Calculated properties

r2SCAN+rVV10 gives a neutral Sb atom on Si's site in clean Si(001)-2×1, with its top layer of P (2.36 nm² cell) (remark: a carrier lies partly on the slab's underside) a Hirshfeld charge of the Sb atom (in the second atomic layer) of 0.17 e, a Hirshfeld charge of the Sb atom (in the third atomic layer (between the dimer rows)) of 0.14 e and a Hirshfeld charge of the Sb atom (in the fourth atomic layer (under a dimer row)) of 0.13 e.